Calculated properties

formula; case; theory; remark; O 1s BE (vs. E_vac of the adsorbate-free surface, one-point calibration to experiment) [eV]; ΔE_B(O 1s) relative to the substrate line [eV]
F-terminated amorphous HfO2 (6.7 F nm⁻²); "O atom (bonded to C; one of 5 alike) of intact adsorbed Mo(CO)6, coverage 0.84 per nm²"; PBEsol ΔSCF on r²SCAN+rVV10 geometries; "its lab check passed, but had no case like this; one small patch, and a learned potential made the glass; the surface is metastable, as it has a lower form"; 539.76; 3.98